Calculated properties

Neutral antisite Mg on the Sc sublattice (site 2 of 2) in MgSc4Ag5 (space group P4/mmm, No. 123) (40-atom cell) was studied in DFT-r2SCAN, where its density of states within about 0.4 eV of the Fermi level equals 0.717 states/eV per atom.
Within DFT-HSE06, Ni3Si (space group Pm-3m, No. 221) is found to have a density of states within about 0.4 eV of the Fermi level of 0.407 states/eV per atom.
Within DFT-HSE06, La2Cu4AsP2 (space group C2221) is found to have a density of states within about 0.4 eV of the Fermi level of 0.321 states/eV per atom.
Within HSEsol, Fe6Co4PdNi (space group P4mm) (remark: doubtful: the cell isn't fully relaxed) is found to have a density of states within about 0.4 eV of the Fermi level of 0.291 states/eV per atom, a spin polarisation near the Fermi level of -27.81 % and a largest spin moment on one atom of 3.434 μB.
Within DFT-r2SCAN, Pt3Sn4 (space group R-3m) is found to have a density of states within about 0.4 eV of the Fermi level of 0.314 states/eV per atom.
MnNiSe2S2 (space group Cm, No. 8) was studied in vdW-DF-cx, where its density of states within about 0.4 eV of the Fermi level equals 0.500 states/eV per atom, its spin polarisation near the Fermi level equals -17.41 % and its largest spin moment on one atom equals 2.538 μB.
Sc4AsSe4 (space group I4/m, No. 87) was studied in DFT-HSE06, where its density of states within about 0.4 eV of the Fermi level equals 0.261 states/eV per atom.
Within rev-vdW-DF2, TiMo2NbTe4Se4 (space group Pm, No. 6) is found to have a density of states within about 0.4 eV of the Fermi level of 0.644 states/eV per atom and an energy of mixing from TiMo2NbSe8 and TiMo2NbTe8 in the Pmm2 structure of -0.566 meV/atom.